Computed values

r²SCAN+rVV10 on r²SCAN geometries run on hydroxylated monoclinic HfO2(001), with 7.6 bridging OH per nm², then modified (added HF: 0.9 per nm²), recoil ejection of F from the surface, kick along the outward normal to the F atom, which has 1 F-Hf bond to the surface and lies 0.08 Å below the highest atom, 1.06 nm² cell at 0 K (remark: not checked against measurements) finished: unrelaxed removal energy of neutral F (all atoms fixed) = 7.22 eV
DFT (r2SCAN) run on α-cristobalite SiO2 (101) face, 4.9 single silanols per square nanometre, after adding 3.7 HF units per square nanometre, recoil ejection of HF from the surface, 0 K, 1.63 nm² cell, kick of HF as one unit along the outward surface normal, not covalently bound, F 0.45 Å beneath the topmost atom (remark: not checked against measurements) finished: neutral HF removal energy at frozen geometry = 1.33 eV